rock-salt TiC (Fm-3m), V(C)-mediated O(C) diffusion; r2SCAN meta-GGA; migration barrier for 3D diffusion: 3.31 eV; highest saddle-point energy for solute jumps: 3.31 eV
cubic Tl3TaS4 (I-43m), interstitial thallium (Tl(i)) diffusion, ion charge: 1, path: the easiest; HSE06 on a learned potential's paths; migration energy ΔEm: 0.03 eV
orthorhombic YF3 (Pnma), interstitial lanthanum (La(i)) diffusion, 3+ charge state; r2SCAN meta-GGA (remark: In r2SCAN a form with the displaced host atom further from the guest, or the host further rearranged, lies up to 0.4 eV below the lowest compact form); migration energy in the (1 0 0) plane: 1.76 eV; activation barrier for 3D migration (upper bound): 2.10 eV
AlAs (F-43m), S migration by the interstitial mechanism, zinc-blende, charge 0; HSE06 hybrid DFT; migration barrier for 3D diffusion: 0.92 eV
ilmenite-type NiTiO3, interstitial nickel (Ni(i)) diffusion, ion charge: 2, path: the easiest; HSE06 on a learned potential's paths; migration energy ΔEm: 2.68 eV
GaAs, Co migration by the interstitial mechanism, zinc-blende, charge +1, unpaired electrons: 2; r2SCAN meta-GGA (remark: The search reached its limit of time before it had tried every likely hop, so a lower path is likelier than usual); activation energy for 3D migration: 0.54 eV
zinc-blende GaP (F-43m), interstitial beryllium (Be(i)) diffusion, 2+ charge state; r2SCAN meta-GGA; migration barrier for 3D diffusion: 0.97 eV
polar orthorhombic HfO2, interstitial bromine (Br(i)) diffusion, 1+ charge state; HSE06 hybrid DFT (remark: this method missed its lab check); activation energy for migration along [1 0 0]: 1.30 eV
AlN (F-43m), N migration by the vacancy mechanism, charge: -3, path: the easiest; r2SCAN on a learned potential's paths; migration energy ΔEm: 3.06 eV
thortveitite-type Mn2V2O7, manganese diffusion via vacancies, ion charge: 2, path: the easiest; HSE06 on a learned potential's paths; migration energy ΔEm: 0.86 eV
monoclinic ZrO2 (P21/c), V(Zr)-mediated Si(Zr) diffusion, 4- charge state; HSE06 hybrid DFT; migration energy in the (0 1 -1) plane: 4.60 eV; highest saddle-point energy for solute jumps: 4.30 eV
zinc-blende GaSb (F-43m), interstitial tantalum (Ta(i)) diffusion, 2+ charge state, unpaired electrons: 3; r2SCAN meta-GGA (remark: The search reached its limit of time before it had tried every likely hop, so a lower path is likelier than usual; The lowest form's or the saddle's largest moves, in the smaller cell and then in HSE06, add up to over 0.8 Å, so HSE06's value is less sure); migration barrier for 3D diffusion: 1.47 eV